| Compound | Symmetry | Case | Method | Remark | Net moment [μB/atom] |
|---|---|---|---|---|---|
| AgNi2S4V | P-42m | - | r2SCAN | - | 0.25 |
| Ni4Rh | I4/mmm | ε_biax = -1% in the (001) plane | r2SCAN | - | 0.79 |
| Cs2H6MnNa | P-3m1 | ε_biax = -3% in the (0001) plane | B1WC | - | 0.20 |
| CoMgMnPt | P-42m | ε_biax = +1% in the (100) plane | r2SCAN | - | 1.31 |
| Ag2MnSb2Se6 | C2/m | - | r2SCAN+rVV10 | - | 0.38 |
| FeS4Ti2 | Fd-3m | at 6 GPa | optB88-vdW | - | 0.00 |
| Al4CeIrSi2 | P4/mmm | - | PBEsol | - | 0.02 |
| CoNi4Cu3 | Cmm2 | - | LDA | - | 0.40 |
| Mo2Mn | I4/mmm | - | LDA | not the ground state | 0.13 |
| CoMnNi2Pt2 | P2 | - | PBEsol | - | 0.00 |
| MnSbSe5 | P21/m | - | rVV10 | - | 0.42 |
| wolframite-type FeO4W | - | - | r2SCAN+SOC | - | 0.67 |
| BFeY | P4/nmm | - | vdW-DF-cx | - | 0.24 |
| MoCoPd2 | P4/mmm | - | PBEsol | - | 0.22 |
| MnIn2SnO6 | R3 | +1.5% biaxial strain in the (10-10) plane | r2SCAN-L | - | 0.50 |
| FeRh5 | P4/mmm | - | LDA | not the ground state | 0.38 |